monoclinic BaGa2As2(20-1) [P21/c] by r2SCAN+rVV10 -> specific surface energy 0.75 J/m^2
monoclinic Lu7Bi8AlO32(1-11) [C2] by r²SCAN (remark: may be polar) -> specific surface energy 1.18 J/m^2
pyrochlore yttrium dititanate(110) by r²SCAN -> specific surface energy 1.30 J/m^2
tetragonal TlCu16B15Se32(101) [I-4] by r²SCAN (remark: may be polar) -> specific surface energy 0.42 J/m^2
orthorhombic ordered Hg0.25Cd0.75Se(210) [Pmn21] by r2SCAN+rVV10 -> specific surface energy 0.38 J/m^2
hexagonal Ti2CdN(0001) [P63/mmc] by r²SCAN -> specific surface energy 1.66 J/m^2
Zr3O2 [R-3c], (10-11) surface by PBEsol -> specific surface energy 1.87 J/m^2
hexagonal Y3Ni2In3(30-31) [P-62m], no spin by r²SCAN -> specific surface energy 1.22 J/m^2